Simulation summary

AlH₂(CH₂CHCH₂) adsorbed on the Al/Co-terminated CoAl(110) surface was studied in rev-vdW-DF2 (remark: some starts fell apart, so it may be short-lived), where its ZPE change on adsorption equals 0 eV, its Bader charge on the adsorbate (net) equals 0.40 e, its ΔΦ upon adsorption (1 adsorbate per 0.91 nm²) equals -0.56 eV and its wavenumber of the stiffest harmonic adsorbate mode equals 3132 cm⁻¹.

Within HSE06-D3(BJ)//r2SCAN+rVV10, the reaction [C2H5O]* + MoCl5 → Cl* + [C2H5O]MoCl4 at a full inhibitor layer of ethanol (bound by EtOH + OH* → C2H5O* + H2O; 3.4 per nm²) on amorphous MoO₃ with 4.1 OH/nm² (model of the native oxide on Mo) (supercell area of 1.46 nm²) (remark: not checked against measurements; from a constrained structure, not a true saddle; one patch of a glass that a learned potential made; the products lie above the transition state) is found to have an apparent activation energy relative to the separated reactants of -0.82 eV.

The silicon–vacancy complex (SiGa–VGa) in wurtzite gallium(III) nitride (space group P6₃mc, no. 186) (charge 0, spin 1, about C1 symmetry, nucleus: Ga with 4 N at 1.92 to 1.95 Å, 1.92 Å from the atom with the most spin) was studied in PBEsol on HSE06 geometries (remark: the ground state is unsure; the isotropic part lacks core polarization), where its A_iso(⁶⁹Ga) equals -41.8 MHz and its ⁶⁹Ga anisotropic hyperfine parameter b (A∥ = a + 2b) equals 0.76 MHz.

Within r2SCAN with HSE06 band edges, Cl on O's site in α-Ga2O3 (space group R-3c) (in the growth that favours it most, with chemical potentials relative to the elements of -1.77 eV for Cl and -3.34 eV for O) (remark: not converged with the cell's size; not checked against measurements) is found to have a charge-state +1 formation energy (E_F at the VB maximum) of -0.76 eV and a formation energy with the Fermi level at midgap of 1.56 eV.

Within rev-vdW-DF2, the elementary step cyclo[CH₂CH₂CH₂CH₂CH₂CH]* → cyclo[CH₂CH₂CH₂CH₂CHCH]* + H* on the Ni(111) surface is found to have a r(C···H) of the scissile bond in the transition structure of 1.36 angstrom, an imaginary frequency of the transition state (magnitude, rigid slab) of 482 cm⁻¹, a transition-state net Bader charge of the adsorbate of -0.16 e and a ΔZPE‡ (forward) of -0.14 eV.

Within HSE06 on r2SCAN geometries, an O atom (bonded to 3 In and 1 Ga; 2.39 Å from the defect) at an O vacancy (charge +2; the missing O was bonded to 1 In and 2 Ga; nearest metals Ga at 2.1 Å, In at 2.2 Å, Ga at 2.4 Å, Zn at 3.0 Å and Ga at 3.0 Å) in a-InGaZnO₄ cooled at a rate of 270 × 10¹² K/s (remark: such values missed their lab check; a learned potential made the glass; includes a lasting rearrangement of the glass) is found to have a ¹⁷O C_Q of -1.80 MHz.

hcp Ru (101̄7)[12̄10] symmetric tilt boundary was studied in DFT (r2SCAN) (remark: this method missed its lab check), where its grain-boundary energy γ_GB equals 1.738 J/m^2 and its interface excess volume per area equals 0.24 angstrom.

The band of the O-H stretch of hydrogen-bonded OH bonded to two Al (2 modes per cell) at the reacting site before the step O-H* + MoOCl4 → O-MoOCl3* + HCl on hydroxylated α-Al2O3(0001), with 15.3 bridging OH per nm² (1.4 nm² cell) was studied in DFT-PBEsol, where its mean length of the bonds involved in the stretch equals 0.989 angstrom.

Within HSE06 on r2SCAN geometries, an excess Ru atom in non-crystalline TiO₂ (charge state +4, averaged over cells) (remark: not checked against measurements; a learned potential made the glass; a lower path may be missing) is found to have a diffusion barrier for 10 Å of travel starting at the global-minimum site of 3.25 eV.

Within r2SCAN + Boltzmann transport with a constant relaxation time, NbPSe (space group Immm, no. 71) (r2SCAN-relaxed structure, a < b < c) (remark: this method missed its lab check on Hall coefficients for a constant mean free path; a component's sign depends on the scattering that is assumed; so anisotropic that a polycrystal's value can lie far from the mean) is found to have an ordinary Hall effect (OHE) coefficient in a weak a-axis magnetic field at 295 K (negative for electrons) of 2.23 ×10⁻¹⁰ m³/C, a weak-field ordinary Hall coefficient at 295 K with the magnetic field along the b axis of -2.82 ×10⁻¹⁰ m³/C, a weak-field ordinary Hall constant at 295 K for a c-axis field (positive if hole-like) of -2.65 ×10⁻¹⁰ m³/C and a direction-averaged ordinary low-field Hall coefficient R_H at 295 K (negative for electrons) of -1.08 ×10⁻¹⁰ m³/C.

hexagonal tantalum disilicide ((101̄1) surface orientation, [1̄21̄0] transport direction, no grain boundaries, purely diffuse surface scattering) was studied in r2SCAN + a Boltzmann size-effect model (remark: not checked against measurements; its bulk resistivity comes from a calculation that missed its lab check), where its line resistivity at 295 K (5 nm CD, aspect ratio 1) equals 65.4 uOhm cm, its line resistivity at 295 K (10 nm CD, aspect ratio 1) equals 52.0 uOhm cm and its line resistivity at 295 K (20 nm CD, aspect ratio 1) equals 44.7 uOhm cm.

Within hybrid DFT (HSE06), the aluminum–copper complex (Al(Si)–Cuᵢ) in α-quartz silicon dioxide (charge +1, spin 1/2, about C1 symmetry, nucleus: Cu with 3 O at 1.86 to 1.99 Å, part of the defect and with the most spin) (remark: transition-metal guests' couplings missed their lab check; much of the isotropic part may be the PAW potential's error; the orbital term is left out, and may be large) is found to have an A_iso(⁶³Cu) of -61.0 MHz.

An ordered alloy with B substituting for 1 of 16 Ge atoms in germanium (space group Fd3̄m, no. 227) (cell formula Ge₁₅B, SG F4̄3m, charge 0) was studied in DFT-PBEsol, where its average lattice constant a (per host unit cell) equals 5.558 angstrom.

A Cl atom (in Cl5Si2; bonded to Si; Cl-Si 2.07 Å; one of 4 alike) of reacted Si2Cl6 (split into Cl5Si2 (on Si) and Cl (on Si)) on bare Si(100), with buckled dimers (p(2×2)) (coverage 0.85 per nm²) was studied in r2SCAN on r2SCAN+rVV10 geometries (remark: other products may be lower), where its ground-state Bader charge of Cl equals -0.75 e, its final-state partial charge on Cl from Bader analysis, including the charge of the core hole equals -0.03 e, its adsorbate's uptake of Bader electrons in response to core ionisation (overstates the charge transfer) equals 0.35 and its difference between the highest and lowest initial-state Cl 2p3/2 shifts of like atoms equals 0.16 eV.

Within DFT (r2SCAN), Ni replacing Zr at the I_2 fault, (0001) plane, in zirconium (space group P6₃/mmc, no. 194) (remark: not checked against measurements; a lower structure may be missing) is found to have an E_seg at the site nearest the fault plane, negative for binding of -0.052 eV and an E_seg at the most stable site near the fault, negative for binding of -0.244 eV.

Within r2SCAN+rVV10, EtOH adsorbed on aminated monoclinic HfO2(001), with 3.8 bridging NH2 and 3.8 bridging OH per nm² (molecular adsorption, coverage 0.95 nm⁻²) (remark: the surface is metastable, as it has a lower form) is found to have an energy cost of deforming the surface to its adsorbed geometry of 0.27 eV, an E_def(adsorbate) of 0.04 eV, an interaction energy of adsorbate and substrate frozen in their adsorbed geometries of -1.41 eV and an E_ads,nl (nonlocal dispersion part of the adsorption energy) of -0.28 eV.

Within PBEsol ΔSCF on r2SCAN+rVV10 geometries, a C atom (bonded to 3 H and C; one of 3 alike) of intact adsorbed tBuCOOH on Mo(110) (clean surface) (at a coverage of 0.89/nm²) (remark: its lab check passed, but had no case like this) is found to have a C 1s binding energy (referenced to the Fermi level, calibrated to one measured line) of 284.48 eV.

Copper incorporated on the carbon sublattice (CuC) in 4H-silicon carbide (at the 2a Wyckoff position with 4 Si nearest neighbours, average distance 1.89 Å) was studied in DD-RSH-CAM (remark: less sure for a partly filled d or f shell; a charge may not be stable; this method missed its lab check), where its trap level E_t − E_v (+3/+2) equals 1.51 eV, its trap depth E_c − E_t (+3/+2) equals 1.82 eV, its trap level E_t − E_v (+2/+1) equals 1.52 eV, its trap depth E_c − E_t (+2/+1) equals 1.82 eV, its trap level E_t − E_v (−1/−2) equals 3.23 eV and its trap depth E_c − E_t (−1/−2) equals 0.11 eV.

thermal ALD of TaN on N-terminated ε-TaN(10-11) from TaF5, then N2H4 (doses: 10 Pa for 2 s then 100 Pa for 10 s, with 5 s purges) was studied in a mean-field microkinetic model on RPBE//rev-vdW-DF2 (worse than guessing on published processes) (remark: this model missed its lab check; the model lacks some of a nitride's states, so a lack of growth may be false; no growth of TaN; that may be false, as this functional puts deposition too far uphill), where its net N loading per cycle at T = 100 °C equals 0.00 atoms/nm², its net Ta loading per cycle at T = 100 °C equals 0.00 atoms/nm², its net N loading per cycle at T = 200 °C equals 0.00 atoms/nm², its net Ta loading per cycle at T = 200 °C equals 0.00 atoms/nm², its net N loading per cycle at T = 300 °C equals 0.063 atoms/nm² and its net Ta loading per cycle at T = 300 °C equals 0.039 atoms/nm².

Within a collision-limit estimate on ωB97M-V//PBE0-D3(BJ), the gas-phase reaction LaCp3(PMe3) → LaCp3 + PMe3 (remark: not checked against measurements) is found to have a log10 of the upper limit to the high-pressure-limit rate constant (s⁻¹) at 200 °C of 9.0, a log10 of the upper limit to the high-pressure-limit rate constant (s⁻¹) at 300 °C of 10.7 and a log10 of the upper limit to the high-pressure-limit rate constant (s⁻¹) at 400 °C of 11.9.

An O atom (bonded to 4 In at 2.14 to 2.34 Å) in In-Ga-Zn oxide (amorphous, 4:1:1 metal atomic ratio) (quenched, defect-free, sample ID 4) was studied in DFT (r2SCAN) (remark: such values missed their lab check; a learned potential made the glass), where its ¹⁷O C_Q equals -2.51 MHz and its quadrupole asymmetry parameter η equals 0.81.

Platinum diffusion by exchange with a vacancy in titanium mononitride (space group Fm3̄m, no. 225) (replacing nitrogen, with a nitrogen-site vacancy as its partner) was studied in PBEsol on r2SCAN geometries (remark: the same calculation in r2SCAN missed its lab check), where its E_a for diffusion at constant c_v equals 3.41 eV.

An O vacancy holding one H (charge 0; as H on metal; the missing O was bonded to 1 In and 2 Zn; nearest metals Zn at 1.8 Å, In at 2.2 Å, Zn at 2.5 Å, Zn at 2.8 Å and Zn at 3.0 Å) in amorphous In-Ga-Zn oxide (In:Ga:Zn = 1:3:6) was studied in hybrid DFT (HSE06) (remark: not checked against measurements; a learned potential made the glass; it may ionize in a larger cell), where its energy of charge state q minus the mean energy of states q−1 and q+1 (q is never stable when positive) equals 0.55 eV.

gaseous Ir(Me-amd)(C2H4)2 (name: (N,N'-dimethylacetamidinato)bis(ethylene)iridium) was studied in ωB97M-V//ωB97X-D3(BJ), where its rms radius of the added electron's orbital at the anion equilibrium geometry equals 1.7 angstrom.

Within optB88-vdW//rev-vdW-DF2, the surface reaction SiH₃N(CH₃)₂_ads → SiH₂N(CH₃)₂_ads + H_ads on single-crystal W(110) (remark: the same calculation in rev-vdW-DF2 missed its lab check; it probably has a faster way to split) is found to have a reaction barrier measured from the adsorbed reactant of 0.09 eV and an apparent activation barrier, referenced to the gas-phase reactant of -3.02 eV.

Within transition-state theory on rev-vdW-DF2//r2SCAN+rVV10, the reaction [C5H7O2]* + Hf(OtBu)4 → OtBu* + [C5H7O2]Hf(OtBu)3 (Hf(OtBu)4 = tetrakis(tert-butoxo)hafnium) at a full inhibitor layer of acetylacetone (enol) (bound by Hacac + NH2* → C5H7O2* + NH3; 3.4 per nm²) on amorphous Si3N4 with 4.3 NH2 and 4.3 NH per nm² (1.16 nm² cell, gas at 10 Pa) (remark: not checked against measurements; crowded by its periodic images; from a constrained structure, not a true saddle; its edge-sharing tetrahedra may be unusually reactive; one patch of a glass that a learned potential made; the final products' energy is unknown; the slab has a lower form; with estimated vibrations) is found to have a common logarithm of the net per-site reaction rate in s⁻¹ at 150 °C, competition from other reactions ignored of -84.1, a common logarithm of the net per-site reaction rate in s⁻¹ at 250 °C, competition from other reactions ignored of -69.4 and a common logarithm of the net per-site reaction rate in s⁻¹ at 350 °C, competition from other reactions ignored of -59.4.

The reaction RuCp2 → Ru(C5H5)* + C5H5* (RuCp2 = bis(cyclopentadienyl)ruthenium) on amorphous Ta₂O₅ with 4.7×10¹⁴ OH/cm² (supercell area of 1.27 nm²) was studied in HSE06-D3(BJ)//r2SCAN+rVV10 (remark: r2SCAN+rVV10 missed its lab check on barriers; one patch of a glass that a learned potential made; the saddle may be that of another motion; the slab has a lower form), where its activation energy E_a referenced to the adsorbed state equals 2.76 eV and its apparent activation energy relative to the separated reactants equals 1.44 eV.

Within rev-vdW-DF2, H elimination from adsorbed cyclo[C(CCH₃)CCHCHCH] to adsorbed cyclo[C(CCH₂)CCHCHCH] plus adsorbed H on the Si-terminated NiSi₂(111) surface (remark: not checked against measurements) is found to have a reaction energy for separately adsorbed reactants and products of 0.50 eV.

a Pca2_1 Hf₀.₅Zr₀.₅O₂ (001) slab in vacuum (6 cation layers) (P ∥ c, alternating Hf/Zr planes, 4 H₂O(ads) per face and 1 H⁺ moved (P+ face → P− face) per 26 Å²) was studied in one-shot HSE06 on r2SCAN+rVV10 orbitals and geometries (remark: not checked against measurements; rough, as the bare film leaves this phase), where its H₂O adsorption energy per cell relative to the bare film (negative = favorable) equals -7.054 eV.

a zero-bias MIM junction of FE Hf₀.₅Zr₀.₅O₂(001) (Pca2_1) with W(110) on both sides (8 cation planes thick, ordered alloy, bcc W strained to fit the film, abrupt single-domain model, polarization counted from cubic fluorite, with 1/2 O removed and 1/2 F added for each outermost cation at its top interface, polarized away from the top interface) was studied in TASK on r2SCAN+rVV10 geometries (remark: the same calculation in HSE06 missed its lab check), where its n-type Schottky barrier with polarisation pointing away from the interface equals 1.70 eV, its electron Schottky barrier height with polarization pointing toward the interface equals 2.26 eV, its E_F − E_V at the interface that the polarisation points away from equals 3.65 eV and its hole injection barrier at the electrode to which the polarization points equals 3.09 eV.

Within r2SCAN-D4/SMD//B3LYP-D4 with no outer waters, the aqueous conversion of [Cu(C3H6NO2)(H2O)4]⁺ (octahedral, doublet, ligand bound by 1 amine N and 1 carboxyl O) to [Cu(C3H6NO2)(H2O)3]⁺ (square pyramidal, doublet, ligand bound by 1 amine N and 1 carboxyl O) (balanced by liquid water; ligand, in any protonation state: L-alaninate) (remark: not checked against measurements) is found to have a standard Gibbs energy change at 25 °C of 0.2 kJ/mol.

Within hybrid DFT (HSE06), O on P's site next to Zn on Ga's site in zinc-blende GaP (space group F-43m) (net spin 1 μB at charge -1 and 0 μB at charge -2) (remark: one charge is never the lowest (negative U); the pair isn't bound at some charges) is found to have a trap level E_t − E_v (−1/−2) of 1.91 eV and a trap depth E_c − E_t (−1/−2) of 0.35 eV.